DFT results

crystal	case	functional	remark	result
bilayer of WSSe (S-W-Se from the bottom) on MoSSe (S-Mo-Se from the bottom) midway between AbA BaB and AbA CbC stacking	anion positions in capital letters, lowest plane first, strained to remove the lattice mismatch	DFT-LDA	not checked against measurements	E − E(AbA BaB) 29.40 meV per unit cell; d_int (distance between the layers' facing atomic planes) 3.174 Å; dipole potential step (upper vacuum relative to lower vacuum) 1350.0 mV
bilayer of MoSSe (S-Mo-Se from the bottom) on WSe2 midway between AbA BaB and AbA CbC stacking	anion positions in capital letters, lowest plane first, strained to remove the lattice mismatch	HSE06-D3(BJ) on r²SCAN+rVV10 geometries	not checked against measurements; sensitive to the layer spacing, which this method didn't relax	E − E(AbA BaB) 34.46 meV per unit cell
bilayer of MoSSe (S-Mo-Se from the bottom) in AbA CbC stacking	site order: bottom to top, uppercase = anion	HSE06-D3(BJ) on r²SCAN+rVV10 geometries	not checked against measurements; sensitive to the layer spacing, which this method didn't relax	E − E(AbA BaB) 23.01 meV per unit cell
bilayer of WSSe (Se-W-S from the bottom) on WSSe (S-W-Se from the bottom) in AbA AcA stacking	site order: bottom to top, uppercase = anion	DFT-LDA	not checked against measurements	E − E(AbA BaB) 70.29 meV per unit cell; d_int (distance between the layers' facing atomic planes) 3.775 Å